| crystal | space group | functional | remark | heat of formation [eV/atom] | lab value |
|---|---|---|---|---|---|
| CdNa2Si | F-43m, cubic | PET-MAD-S 1.6 (machine-learned potential) | - | 0.0 | - |
| AuInSn2 | P-3m1, trigonal | PBE | doubtful: it includes the strain energy of another functional's geometry | -0.1 | - |
| F6KMg2Rb | Fm-3m, cubic | SevenNet-l3i5 (machine-learned potential) | - | -3.3 | - |
| VW | Pm-3m | PW91 | doubtful: it includes the strain energy of another functional's geometry | -0.1 | - |
| Al3C3Sc | P6_3/mmc, hexagonal | PBE | doubtful: it includes the strain energy of another functional's geometry | -0.4 | - |
| Fe8MoTi2W | P3m1, trigonal | PET-OMat-S (machine-learned potential) | - | -0.1 | - |
| Co3Mn | R-3m, rhombohedral | PET-OMat-S (machine-learned potential) | - | 0.1 | - |
| Al2NP | P3m1 | SCAN | doubtful: it includes the strain energy of another functional's geometry | -0.9 | - |
| ordered Si0.5Ge2.5P4 | Cc, monoclinic | PBEsol | - | 0.1 | - |
| InAu2Sn | F-43m | RPBE | doubtful: it includes the strain energy of another functional's geometry | 0.1 | - |
| MoNTi | P3m1, trigonal | RPBE | - | -0.9 | - |
| Al10FeTa | P312, trigonal | PET-OMat-S (machine-learned potential) | - | -0.1 | - |
| Ba2TiPbO6 | P4/mmm | vdW-DF-cx | - | -2.7 | - |
| Pb3STe2 | Cmmm | r2SCAN+rVV10 | doubtful: it includes the strain energy of another functional's geometry | -0.5 | - |
| GaS (gallium(II) sulfide) | P-6m2, hexagonal | PBE+D3(BJ) | - | -0.7 | GaS (P63/mmc): formation enthalpy -209.2 kJ/mol, or -1.0841 eV/atom (298 K) |
| BaGeO3 (barium germanate) | Amm2, orthorhombic | PBEsol | - | -2.2 | - |